DFT results

Compound, Symmetry, Functional, Remark, Highest zone-center phonon [cm⁻¹]
CuAlSTe, #24, PET-OMat-S (machine-learned potential), without LO-TO splitting, 373
Ba₃MnBi₂O₉, #164, CHGNet 0.3.0 (machine-learned potential), without LO-TO splitting, 562
VCu₇, #225, DFT-PBEsol, without LO-TO splitting, 285
Ni₂CoTaO₆, #146, PET-OMat-S (machine-learned potential), without LO-TO splitting, 740
NbSCl₂, #5, PET-OMAD-S+D3(BJ) (machine-learned potential), without LO-TO splitting, 420
Ca₂Pd₃AgGa₄, #115, PET-OMAD-S (machine-learned potential), without LO-TO splitting, 230
LaCu₃Al₂, #191, DFT-HSE06, without LO-TO splitting, 311
Mg₅B₃O₉F, #8, SevenNet-l3i5+D3(BJ) (machine-learned potential), without LO-TO splitting, 1380